DFT results

a 3-atom Pt cluster on bare cubic TaN(100), distorted, unreacted with the surface | RPBE (remark: the same calculation in r2SCAN+rVV10 missed its lab check; a soft, vacancy-free slab, unlike the real crystal) | energy of the heaped or upright form less the flat-lying form: 1.27 eV
a 4-atom Au cluster on bare β-Mo2N(001), unreacted with the surface | PBEsol (remark: the same calculation in r2SCAN+rVV10 missed its lab check) | energy of the heaped or upright form less the flat-lying form: 1.59 eV
6-atom Au cluster on the Ag(111) surface, unreacted with the surface | PBEsol (remark: the same calculation in r2SCAN+rVV10 missed its lab check; a larger cell may hold a lower, longer shape) | energy of the heaped or upright form less the flat-lying form: 0.36 eV
5-atom Sb cluster on the Ru(0001) surface, unreacted with the surface | r2SCAN+rVV10 (remark: this method missed its lab check; the program warned about an electronic state) | energy of the heaped or upright form less the flat-lying form: 3.23 eV
Sb_2 cluster on monolayer MoS2, unreacted with the surface | HSE06+D3(BJ)//r2SCAN+rVV10 (remark: the same calculation in r2SCAN+rVV10 missed its lab check) | energy of the heaped or upright form less the flat-lying form: 0.15 eV
Ag_5 cluster on monolayer WSe2, unreacted with the surface | rev-vdW-DF2 (remark: the same calculation in r2SCAN+rVV10 missed its lab check; the flat form isn't level) | energy of the heaped or upright form less the flat-lying form: 0.04 eV
Al_3 cluster on TiN(111) with O at 100% of the next-layer N sites, unreacted with the surface | RPBE (remark: the same calculation in r2SCAN+rVV10 missed its lab check; an idealized termination) | energy of the heaped or upright form less the flat-lying form: 0.21 eV
a 6-atom Pd cluster on hydroxylated α-Al2O3(0001), with 15.3 bridging OH per nm², unreacted with the surface | r2SCAN+rVV10 (remark: this method missed its lab check; may include a change of the surface itself; the flat form may be barely stable, or a saddle; the flat form isn't level) | energy of the heaped or upright form less the flat-lying form: -1.83 eV
Ta 4-mer on monolayer hexagonal BN, unreacted with the surface | rev-vdW-DF2 (remark: the same calculation in r2SCAN+rVV10 missed its lab check) | energy of the heaped or upright form less the flat-lying form: -0.03 eV
Bi_3/Gr, unreacted with the surface | r2SCAN+rVV10 (remark: this method missed its lab check) | energy of the heaped or upright form less the flat-lying form: 0.13 eV
Ru_4 supported on β-Si3N4 (10-10) with 4.5 NH2 per nm² and 4.5 NH per nm², unreacted with the surface | rev-vdW-DF2 (remark: the same calculation in r2SCAN+rVV10 missed its lab check; may include a change of the surface itself) | energy of the heaped or upright form less the flat-lying form: -0.82 eV
a 4-atom Cu cluster on bare AlN(10-10), unreacted with the surface | rev-vdW-DF2 (remark: the same calculation in r2SCAN+rVV10 missed its lab check; the flat form isn't level) | energy of the heaped or upright form less the flat-lying form: 0.39 eV
supported W2 cluster on SiO2(101) in the α-cristobalite phase (NH2 density 4.9 nm⁻²), unreacted with the surface | r2SCAN+rVV10 (remark: this method missed its lab check; rests on an intact structure that is metastable against reacting with the surface; the surface is metastable, as it has a lower form; the flat form isn't level) | energy of the heaped or upright form less the flat-lying form: -0.01 eV
In_4 cluster on the clean GaN(10-10) surface, unreacted with the surface | PBEsol (remark: the same calculation in r2SCAN+rVV10 missed its lab check) | energy of the heaped or upright form less the flat-lying form: 1.03 eV
a 5-atom Al cluster on Ir(111), unreacted with the surface | r2SCAN+rVV10 (remark: this method missed its lab check; a larger cell may hold a lower, longer shape) | energy of the heaped or upright form less the flat-lying form: 1.68 eV
Sb_5 cluster on monolayer WS2, unreacted with the surface | rev-vdW-DF2 (remark: the same calculation in r2SCAN+rVV10 missed its lab check) | energy of the heaped or upright form less the flat-lying form: -0.85 eV